| formula | space group | case | functional | remark | result | lab value |
|---|---|---|---|---|---|---|
| MgZn2Se3 | P3m1 | - | DFT-LDA | doubtful: it includes the strain energy of another functional's geometry | ΔEf -0.8 eV/atom | - |
| BaTe3 | P-421m | - | PBEsol0 | - | computed electronic band gap 1.8 eV | - |
| Si2N2O | Cmc21 | (010) surface, 5.5 Å film | r2SCAN meta-GGA | - | CBM depth below vacuum 3.4 eV | - |
| cubic niobium-tin | - | - | WC | - | near-Fermi-level density of states (DOS, window half-width ≈ 0.4 eV) 1.210 states/eV per atom | - |
| vanadium diselenide | P-3m1 | As_Se, +1.5% biaxial strain in the (0001) plane, 1/16 doping | PBE+D3(BJ) | doubtful | net magnetic moment of the simulation cell (spin only) 0.150 Bohr magnetons | - |
| ZnMn2Se4 | I41/amd | Cu substituting for Zn, 1 in 4 | GGA-PBE | - | near-Fermi-level density of states (DOS, window half-width ≈ 0.4 eV) 0.457 states/eV per atom; spin polarization near EF 55.18 %; net magnetic moment of the simulation cell (spin only) 30.62 Bohr magnetons; largest on-site spin moment 3.722 Bohr magnetons | - |
| 6H-CdI2 | P3m1 | - | PBEsol+D3(BJ) | - | ΔEf -0.9 eV/atom | CdI2 (hexagonal): formation enthalpy -203.3 kJ/mol, or -0.7024 eV/atom (298 K) |
| rocksalt magnesium oxide(001) surface | - | 8.4 Å thin film | GGA-PBEsol | - | E_vac − E_VBM 5.3 eV | MgO (Fm-3m): ionisation energy 6.7 eV (MIES) |